| compound | space group | system | method | remark | principal titanium-47 hyperfine parameter closest to zero [MHz] | ⁴⁷Ti principal hyperfine coupling constant (intermediate in magnitude) [MHz] | ⁴⁷Ti principal hyperfine coupling constant (largest in magnitude) [MHz] | core-polarization contribution to the ⁴⁷Ti isotropic hyperfine coupling [MHz] |
|---|---|---|---|---|---|---|---|---|
| rutile TiO2 | P42/mnm | Pd on Ti's site, charge -1, spin 1/2, about D2h symmetry, nucleus: Ti with 6 O at 1.88 to 2.01 Å, 2.91 Å from the atom with the most spin, mean of 2 alike | HSE06 | hardly checked against measurements for such a metal | 0.74 | 0.81 | 1.74 | 1.04 |